First-principles data

orthorhombic LuY2Pt in Pnma, compare: mixture
functional: BEEF-vdW
BEEF-vdW formation energy: -0.671 eV/atom
BEEF-vdW ensemble standard deviation of the formation energy: 0.111 eV/atom
ensemble error estimate for the energy with respect to the mixture of competing phases: 13 meV/atom
proportion of ensemble members predicting it to be more stable than the competing-phase mixture: 0.0 %

rhombohedral ThNH in R-3m, compare: structure
functional: BEEF-vdW
BEEF-vdW formation energy: -1.233 eV/atom
BEEF-vdW ensemble standard deviation of the formation energy: 0.203 eV/atom
BEEF-vdW error estimate for the energy above the trial's reported lower-lying structure: 16 meV/atom
ensemble fraction with E < E(lower structure reported in the trial): 13 %